Calculated properties

| formula | space group | case | theory | calculated bandgap [eV] |
|---|---|---|---|---|
| Hf$_3$S$_2$Se$_3$Te | #8 | 2D sheet, 2 layers | HSE06+D3 | 0.7 |
| RbNaCdO$_2$ | - | (001) thin film, about 7 Å thick (on the ordered crystal's own axes) | r2SCAN | 1.7 |